Relaxed structures from a DFT study of interstitial Zn at the P core of the Lomer edge dislocation in GaP (F-43m)

They can include metastable forms and reference structures, such as a clean host or a free molecule. Learned potentials proposed many of the starting structures, and made any amorphous part.

The defect in the dipole's cell (Ga280P280Zn), relaxed in r2SCAN:
561
Lattice="19.1433 -19.3605 -1.9294 19.1434 19.3605 1.9258 0 0 15.4207" pbc="T T T"
Ga 19.206 -17.296 -0.014
P 21.211 -15.922 -0.008
P 17.436 -15.82 -0.03
Ga 19.658 -11.773 -0.01
Ga 23.486 -11.821 -0.013
Ga 15.904 -11.681 -0.008
Ga 12.14 -11.525 -0.004
P 25.479 -10.479 -0.018
P 21.59 -10.397 -0.01
P 10.202 -10.273 -0.004
P 14.069 -10.277 -0.005
P 17.814 -10.349 -0.007
Ga 8.293 -6.428 -0.003
Ga 12.112 -6.427 -0.004
Ga 15.861 -6.324 -0.005
Ga 19.577 -6.234 -0.005
Ga 23.433 -6.222 -0.005
Ga 27.363 -6.135 -0.004
Ga 31.32 -6.118 0.001
P 10.202 -5.171 -0.004
P 6.459 -5.037 -0.004
P 13.947 -5.037 -0.004
P 17.644 -4.851 -0.005
P 21.452 -4.839 -0.005
P 25.336 -4.783 -0.005
P 33.351 -4.766 0.002
P 29.342 -4.652 0.004
Ga 8.996 -1.2 -0.005
Ga 11.416 -1.199 -0.004
Ga 5.333 -0.799 -0.004
Ga 15.079 -0.799 -0.005
Ga 1.483 -0.72 -0.003
Ga 18.929 -0.723 -0.005
Ga 22.811 -0.682 -0.006
Ga 35.887 -0.671 -0.006
Ga 26.766 -0.591 -0.005
Ga 31.933 -0.587 0.005
P 18.854 -18.635 1.919
Ga 21.411 -14.556 1.919
Ga 17.611 -14.487 1.917
P 23.413 -13.209 1.919
P 19.564 -13.133 1.92
P 15.841 -13.003 1.922
Ga 25.452 -9.061 1.905
Ga 10.202 -8.982 1.923
Ga 14.058 -8.984 1.922
Ga 17.809 -9.012 1.921
Ga 21.579 -9.014 1.917
Ga 29.337 -9.036 1.921
P 8.271 -7.721 1.923
P 12.133 -7.72 1.922
P 15.934 -7.641 1.922
P 19.671 -7.606 1.92
P 23.505 -7.636 1.913
P 27.371 -7.614 1.893
Ga 10.204 -3.892 1.924
Ga 6.58 -3.729 1.924
Ga 13.83 -3.729 1.923
Ga 17.446 -3.495 1.923
Ga 21.255 -3.467 1.924
Ga 25.178 -3.397 1.928
Ga 33.498 -3.365 1.933
P 8.451 -2.437 1.923
P 11.96 -2.439 1.923
P 4.928 -2.135 1.925
P 15.482 -2.136 1.923
P 19.261 -2.073 1.923
P 23.111 -2.045 1.923
P 35.586 -2.032 1.926
P 27.106 -1.946 1.927
Ga 7.874 1.827 1.922
Ga 12.549 1.828 1.922
Ga 3.912 2.011 1.92
Ga 16.514 2.009 1.921
Ga 20.369 2.055 1.919
Ga 24.155 2.109 1.919
Ga 34.627 2.196 1.857
Ga 27.708 2.53 1.939
Ga 31.012 2.566 1.922
P 10.211 2.984 1.922
P 6.007 3.327 1.922
P 14.416 3.328 1.922
P 18.358 3.438 1.921
P 22.178 3.483 1.921
P 25.764 3.736 1.928
P 32.958 3.765 1.914
P 29.346 4.094 1.927
Ga 8.268 7.411 1.921
Ga 12.144 7.418 1.923
Ga 16.058 7.557 1.924
Ga 19.897 7.58 1.922
Ga 23.651 7.668 1.923
Ga 27.409 7.832 1.922
P 10.205 8.882 1.922
P 14.06 8.912 1.926
P 17.962 8.967 1.923
P 21.74 9.005 1.922
P 25.48 9.08 1.922
Ga 23.688 13.036 1.922
Ga 19.971 13.128 1.923
Ga 16.111 13.153 1.925
P 18.098 14.528 1.924
P 21.906 14.509 1.923
Ga 29.282 -3.253 1.965
P 31.581 -1.913 1.963
Ga 32.198 -0.387 3.704
Ga 19.66 -11.772 3.85
Ga 23.487 -11.818 3.848
P 25.478 -10.474 3.846
P 21.59 -10.395 3.848
Ga 15.852 -6.328 3.849
Ga 19.558 -6.241 3.847
Ga 23.396 -6.24 3.84
Ga 27.291 -6.206 3.815
P 25.28 -4.806 3.847
P 29.199 -4.745 3.845
Ga 9.001 -1.2 3.85
Ga 5.354 -0.797 3.85
Ga 15.07 -0.797 3.849
Ga 1.525 -0.712 3.846
Ga 18.91 -0.72 3.847
Ga 22.775 -0.678 3.844
Ga 35.967 -0.662 3.84
Ga 26.697 -0.602 3.847
P 3.559 0.669 3.85
P 16.871 0.663 3.849
P 20.733 0.71 3.847
P 24.609 0.775 3.847
P 34.239 0.91 3.774
Ga 10.21 4.45 3.85
Ga 6.161 4.71 3.85
Ga 18.151 4.804 3.85
Ga 21.967 4.843 3.849
Ga 33.05 5.082 3.844
P 8.251 5.968 3.849
P 31.282 6.552 3.849
Ga 21.738 10.346 3.848
Ga 25.49 10.374 3.849
P 23.613 11.718 3.848
P 19.875 11.755 3.848
Ga 19.213 -17.293 3.851
P 21.216 -15.917 3.85
P 17.424 -15.837 3.85
Ga 15.904 -11.681 3.851
Ga 12.142 -11.526 3.851
P 10.203 -10.274 3.851
P 14.07 -10.276 3.851
P 17.815 -10.349 3.85
Ga 8.294 -6.431 3.85
Ga 12.11 -6.43 3.85
Ga 31.271 -6.112 3.878
P 10.202 -5.172 3.851
P 6.463 -5.038 3.851
P 13.941 -5.038 3.85
P 17.63 -4.852 3.85
P 21.423 -4.844 3.85
P 33.347 -4.761 3.864
Ga 11.418 -1.201 3.85
P 7.444 0.514 3.851
P 12.978 0.512 3.85
P 28.245 1.222 3.861
P 30.503 1.279 3.856
Ga 14.257 4.712 3.85
Ga 25.662 5.063 3.853
Ga 29.35 5.345 3.851
P 12.165 5.971 3.85
P 16.144 6.158 3.85
P 20.009 6.212 3.85
P 23.725 6.342 3.851
P 27.416 6.549 3.85
Ga 14.064 10.346 3.856
Ga 17.959 10.356 3.851
P 16.029 11.747 3.852
P 12.124 11.813 3.864
Ga 18.294 15.901 3.854
Ga 22.106 15.867 3.851
P 20.293 17.293 3.852
P 18.854 -18.634 5.783
Ga 21.411 -14.555 5.78
Ga 17.611 -14.487 5.784
P 23.412 -13.208 5.779
P 19.564 -13.132 5.78
P 15.841 -13.002 5.78
Ga 25.454 -9.052 5.778
Ga 10.201 -8.982 5.779
Ga 14.057 -8.984 5.779
Ga 17.809 -9.012 5.779
Ga 21.579 -9.012 5.778
Ga 29.324 -9.043 5.777
P 8.27 -7.72 5.779
P 12.132 -7.719 5.779
P 15.933 -7.64 5.779
P 19.669 -7.605 5.778
P 23.502 -7.631 5.778
P 27.372 -7.597 5.777
Ga 10.209 -3.894 5.779
Ga 6.6 -3.733 5.779
Ga 13.821 -3.732 5.779
Ga 17.413 -3.498 5.778
Ga 21.17 -3.475 5.778
Ga 24.962 -3.426 5.777
Ga 28.719 -3.401 5.775
Ga 33.76 -3.396 5.777
P 8.462 -2.437 5.779
P 11.957 -2.438 5.779
P 4.962 -2.132 5.78
P 15.464 -2.133 5.778
P 19.212 -2.069 5.778
P 22.985 -2.041 5.778
P 26.784 -1.982 5.777
Zn 30.468 -1.973 5.773
P 35.776 -2.036 5.777
P 32.572 -1.392 5.777
Ga 7.876 1.829 5.779
Ga 12.548 1.828 5.779
Ga 3.916 2.013 5.78
Ga 16.513 2.009 5.778
Ga 20.369 2.055 5.778
Ga 24.156 2.11 5.778
Ga 34.602 2.172 5.777
Ga 27.718 2.528 5.778
Ga 31.017 2.567 5.778
P 10.211 2.985 5.779
P 6.009 3.33 5.779
P 14.415 3.329 5.779
P 18.358 3.437 5.778
P 22.179 3.483 5.778
P 25.77 3.733 5.777
P 32.96 3.765 5.777
P 29.352 4.096 5.777
Ga 8.263 7.41 5.777
Ga 12.141 7.416 5.779
Ga 16.059 7.554 5.779
Ga 19.898 7.58 5.778
Ga 23.651 7.67 5.777
Ga 27.409 7.833 5.777
P 10.199 8.879 5.777
P 14.06 8.906 5.779
P 17.962 8.966 5.779
P 21.74 9.007 5.777
P 25.48 9.081 5.777
Ga 23.693 13.033 5.776
Ga 19.978 13.122 5.774
Ga 16.109 13.151 5.78
P 18.112 14.526 5.782
P 21.914 14.508 5.779
Ga 19.207 -17.295 7.716
P 21.213 -15.919 7.709
P 17.436 -15.818 7.732
Ga 19.658 -11.772 7.71
Ga 23.486 -11.817 7.708
Ga 15.904 -11.68 7.709
Ga 12.139 -11.524 7.706
P 25.478 -10.474 7.71
P 21.589 -10.395 7.708
P 10.201 -10.273 7.706
P 14.069 -10.276 7.707
P 17.814 -10.348 7.708
Ga 8.294 -6.431 7.708
Ga 12.109 -6.43 7.707
Ga 15.852 -6.327 7.708
Ga 19.558 -6.24 7.708
Ga 23.397 -6.239 7.714
Ga 27.292 -6.204 7.739
Ga 31.271 -6.111 7.676
P 10.202 -5.172 7.707
P 6.463 -5.038 7.707
P 13.941 -5.037 7.707
P 17.63 -4.852 7.706
P 21.424 -4.843 7.705
P 25.28 -4.805 7.707
P 33.347 -4.761 7.691
P 29.2 -4.742 7.707
Ga 9.001 -1.2 7.708
Ga 11.418 -1.201 7.708
Ga 5.354 -0.797 7.71
Ga 15.07 -0.797 7.708
Ga 1.526 -0.711 7.714
Ga 18.911 -0.72 7.709
Ga 22.776 -0.678 7.712
Ga 35.966 -0.661 7.713
Ga 26.697 -0.602 7.708
P 7.444 0.514 7.708
P 12.978 0.512 7.707
P 3.559 0.669 7.71
P 16.871 0.663 7.707
P 20.734 0.71 7.709
P 24.609 0.775 7.709
P 28.245 1.223 7.695
P 30.503 1.279 7.699
Ga 10.208 4.451 7.708
Ga 6.16 4.711 7.708
Ga 14.257 4.712 7.707
Ga 18.151 4.804 7.707
Ga 21.967 4.843 7.707
Ga 25.662 5.064 7.702
Ga 33.05 5.082 7.71
Ga 29.35 5.346 7.703
P 8.25 5.968 7.707
P 12.164 5.971 7.707
P 16.144 6.158 7.707
P 20.009 6.212 7.706
P 23.725 6.342 7.704
P 27.416 6.549 7.704
P 31.282 6.553 7.705
Ga 14.067 10.337 7.707
Ga 21.737 10.347 7.705
Ga 17.959 10.357 7.706
Ga 25.489 10.375 7.705
P 16.026 11.745 7.707
P 23.613 11.72 7.705
P 12.119 11.787 7.707
P 19.873 11.757 7.706
Ga 18.431 15.894 7.706
Ga 22.16 15.862 7.706
P 20.377 17.303 7.706
Ga 32.197 -0.388 7.85
P 34.239 0.911 7.78
P 18.804 -18.649 9.633
Ga 21.407 -14.556 9.638
P 23.411 -13.209 9.637
P 19.565 -13.127 9.643
P 15.837 -13.002 9.638
Ga 25.453 -9.059 9.649
Ga 10.2 -8.982 9.634
Ga 14.056 -8.983 9.635
Ga 17.809 -9.01 9.636
Ga 21.581 -9.01 9.637
Ga 29.338 -9.035 9.633
P 8.269 -7.72 9.635
P 12.132 -7.719 9.635
P 15.933 -7.64 9.635
P 19.671 -7.605 9.636
P 23.506 -7.634 9.641
Ga 10.204 -3.892 9.634
Ga 6.58 -3.729 9.635
Ga 13.83 -3.729 9.635
Ga 17.446 -3.495 9.633
Ga 21.255 -3.466 9.632
Ga 25.179 -3.397 9.626
Ga 33.499 -3.365 9.621
Ga 29.284 -3.252 9.588
P 8.451 -2.437 9.634
P 11.96 -2.439 9.636
P 4.928 -2.136 9.634
P 15.482 -2.136 9.634
P 19.261 -2.073 9.634
P 23.111 -2.044 9.633
P 35.586 -2.032 9.627
P 27.106 -1.946 9.628
P 31.582 -1.912 9.592
Ga 7.873 1.828 9.637
Ga 12.548 1.828 9.636
Ga 3.912 2.012 9.64
Ga 16.514 2.009 9.636
Ga 20.369 2.055 9.637
Ga 24.155 2.109 9.637
Ga 27.708 2.531 9.616
Ga 31.012 2.566 9.632
P 10.21 2.984 9.636
P 6.007 3.329 9.637
P 14.415 3.328 9.635
P 18.359 3.437 9.635
P 22.178 3.483 9.636
P 25.764 3.737 9.627
P 32.958 3.765 9.641
P 29.347 4.095 9.628
Ga 8.263 7.41 9.637
Ga 12.141 7.416 9.635
Ga 16.059 7.555 9.635
Ga 19.898 7.58 9.634
Ga 23.651 7.669 9.632
Ga 27.409 7.832 9.632
P 10.198 8.879 9.636
P 14.06 8.906 9.634
P 17.962 8.966 9.634
P 21.74 9.006 9.633
P 25.479 9.081 9.633
Ga 23.693 13.033 9.635
Ga 19.978 13.121 9.638
Ga 16.109 13.151 9.633
P 18.113 14.525 9.63
P 21.914 14.508 9.633
Ga 17.614 -14.48 9.656
P 27.372 -7.612 9.661
Ga 34.628 2.197 9.697
P 29.342 -4.652 11.55
P 12.125 11.814 11.549
Ga 19.18 -17.304 11.56
P 17.38 -15.865 11.561
P 21.193 -15.928 11.56
Ga 19.666 -11.761 11.563
Ga 23.488 -11.819 11.566
Ga 15.901 -11.676 11.562
Ga 12.135 -11.522 11.562
P 25.48 -10.478 11.572
P 21.596 -10.39 11.564
P 10.198 -10.271 11.563
P 14.065 -10.274 11.562
P 17.814 -10.346 11.563
Ga 8.293 -6.429 11.562
Ga 12.112 -6.428 11.562
Ga 15.861 -6.324 11.562
Ga 19.577 -6.233 11.561
Ga 23.433 -6.222 11.561
Ga 27.363 -6.135 11.558
Ga 31.32 -6.118 11.553
P 10.202 -5.171 11.562
P 6.459 -5.037 11.562
P 13.947 -5.037 11.562
P 17.644 -4.851 11.561
P 21.452 -4.839 11.561
P 25.336 -4.783 11.56
P 33.351 -4.766 11.552
Ga 8.996 -1.2 11.562
Ga 11.415 -1.199 11.563
Ga 5.333 -0.799 11.563
Ga 15.079 -0.799 11.562
Ga 1.483 -0.719 11.563
Ga 18.929 -0.723 11.562
Ga 22.811 -0.682 11.561
Ga 35.887 -0.671 11.558
Ga 26.766 -0.591 11.56
Ga 31.934 -0.587 11.55
P 7.432 0.51 11.562
P 12.981 0.51 11.562
P 3.533 0.661 11.562
P 16.882 0.66 11.561
P 20.754 0.704 11.561
P 24.641 0.77 11.56
P 34.071 0.795 11.559
P 28.235 1.268 11.557
P 30.477 1.277 11.556
Ga 10.209 4.45 11.564
Ga 6.159 4.71 11.565
Ga 14.257 4.712 11.563
Ga 18.151 4.804 11.563
Ga 21.966 4.842 11.563
Ga 25.66 5.064 11.556
Ga 33.04 5.088 11.564
Ga 29.346 5.342 11.558
P 8.25 5.967 11.565
P 12.164 5.971 11.563
P 16.144 6.158 11.562
P 20.008 6.213 11.562
P 23.723 6.343 11.559
P 27.414 6.549 11.56
P 31.275 6.556 11.561
Ga 14.064 10.347 11.556
Ga 21.739 10.345 11.563
Ga 17.959 10.357 11.561
Ga 25.49 10.373 11.561
P 16.029 11.747 11.561
P 23.613 11.718 11.562
P 19.875 11.754 11.564
Ga 18.294 15.901 11.558
Ga 22.106 15.867 11.561
P 20.293 17.293 11.559
P 18.804 -18.65 13.489
Ga 21.405 -14.56 13.484
Ga 17.612 -14.482 13.466
P 23.407 -13.217 13.486
P 19.563 -13.13 13.479
P 15.836 -13.003 13.485
Ga 10.201 -8.98 13.49
Ga 14.059 -8.981 13.489
Ga 17.815 -9.007 13.489
Ga 21.592 -9.003 13.489
Ga 25.476 -9.033 13.488
Ga 29.349 -9.03 13.487
P 8.269 -7.719 13.49
P 12.133 -7.718 13.49
P 15.937 -7.639 13.489
P 19.68 -7.601 13.489
P 23.522 -7.621 13.488
P 27.41 -7.567 13.488
Ga 10.204 -3.891 13.489
Ga 6.577 -3.728 13.49
Ga 13.831 -3.728 13.489
Ga 17.452 -3.494 13.488
Ga 21.269 -3.464 13.488
Ga 25.206 -3.385 13.488
Ga 33.486 -3.376 13.487
Ga 29.344 -3.228 13.487
P 8.449 -2.438 13.489
P 11.959 -2.438 13.49
P 4.923 -2.137 13.49
P 15.486 -2.137 13.489
P 19.27 -2.074 13.489
P 23.127 -2.045 13.488
P 35.567 -2.035 13.487
P 27.137 -1.942 13.488
P 31.558 -1.932 13.488
Ga 7.865 1.825 13.489
Ga 12.55 1.827 13.489
Ga 3.896 2.006 13.49
Ga 16.518 2.007 13.489
Ga 20.376 2.051 13.489
Ga 24.164 2.103 13.488
Ga 34.542 2.117 13.487
Ga 27.702 2.548 13.488
Ga 31.006 2.556 13.487
P 10.209 2.982 13.489
P 5.998 3.324 13.49
P 14.418 3.327 13.489
P 18.363 3.435 13.489
P 22.184 3.48 13.489
P 25.758 3.745 13.488
P 32.946 3.759 13.487
P 29.35 4.097 13.488
Ga 8.269 7.412 13.491
Ga 12.144 7.418 13.49
Ga 16.057 7.558 13.488
Ga 19.897 7.581 13.489
Ga 23.652 7.667 13.489
Ga 27.408 7.831 13.488
P 10.206 8.883 13.491
P 14.06 8.913 13.487
P 17.962 8.968 13.49
P 21.741 9.005 13.49
P 25.479 9.08 13.489
Ga 23.688 13.036 13.489
Ga 19.971 13.128 13.489
Ga 16.111 13.153 13.488
P 18.098 14.528 13.488
P 21.906 14.509 13.488
P 7.432 0.509 15.417
P 12.982 0.509 15.416
P 3.532 0.661 15.418
P 16.882 0.66 15.416
P 20.754 0.704 15.416
P 24.641 0.77 15.416
P 34.071 0.794 15.414
P 28.235 1.268 15.418
P 30.478 1.278 15.419
Ga 10.21 4.449 15.415
Ga 6.16 4.709 15.415
Ga 14.258 4.713 15.416
Ga 18.15 4.805 15.415
Ga 21.966 4.842 15.415
Ga 25.66 5.063 15.42
Ga 33.039 5.087 15.411
Ga 29.346 5.341 15.417
P 8.252 5.966 15.416
P 12.166 5.971 15.416
P 16.143 6.161 15.416
P 20.008 6.213 15.415
P 23.724 6.341 15.417
P 27.414 6.548 15.416
P 31.274 6.555 15.414
Ga 14.07 10.343 15.417
Ga 21.737 10.348 15.416
Ga 17.958 10.359 15.417
Ga 25.489 10.375 15.416
P 16.028 11.749 15.417
P 23.612 11.72 15.416
P 12.137 11.808 15.417
P 19.872 11.758 15.416
Ga 18.281 15.903 15.416
Ga 22.098 15.867 15.416
P 20.283 17.29 15.416
